Cr₃FePd₁₂ (space group No. 123)
functional: r²SCAN
⟨V_Bader⟩(Cr): 10.7 Å³
⟨V_Bader⟩(Fe): 10.7 Å³
⟨V_Bader⟩(Pd): 16.0 Å³

MoRu3P2 (space group Pmc21)
functional: r²SCAN
⟨V_Bader⟩(Mo): 13.1 Å³
⟨V_Bader⟩(Ru): 14.0 Å³
⟨V_Bader⟩(P): 12.2 Å³